PBEsol ΔSCF on r²SCAN+rVV10 geometries predicts that a C atom (in C9H23HfN2O; bonded to 2 H, N and C; one of 2 alike) of the adsorbed product of the step O-Hf(NEtMe)3* + iPrOH → O-Hf(NEtMe)2(OiPr)* + HNEtMe (earlier: Hf(NEtMe)4 binds at O-H and loses NEtMe as HNEtMe) on α-cristobalite SiO₂(101) surface with 4.9 single silanol groups per nm² (surface coverage 0.61 nm⁻²) (remark: not checked against measurements; the product may have lower forms) has a C 1s binding energy shift relative to C bonded to 2 H, N and C in gas-phase Hf(NEtMe)4 of -0.27 eV.

RPBE ΔSCF on r²SCAN+rVV10 geometries predicts that a C atom (bonded to H, 2 C and Mg; one of 2 alike) of intact adsorbed MgCp2 on bare Ru(0001) surface (surface coverage 0.99 nm⁻²) (remark: not checked against measurements; partly dissociated, with a bond stretched by over 18%) has a core-level C 1s binding-energy shift (relative to C bonded to H, 2 C and Mg in gaseous MgCp2, after adding the adsorbate-free surface's work function) of -0.64 eV.